Formula  Symmetry  Case  Functional  Result
InMn2Rh3  P4/mmm  -  LAK  density of states within about 0.2 eV of the Fermi energy 0.619 states/eV per atom; spin polarisation near the Fermi level 39.29 %; largest atomic spin magnetic moment 3.998 Bohr magnetons
In₃S₄  Cmmm, orthorhombic  under uniaxial strain of -3% in the [010] direction  BEEF-vdW  density of states within about 0.2 eV of the Fermi energy 0.148 states/eV per atom; uniaxial stress (tension positive) -3.002 GPa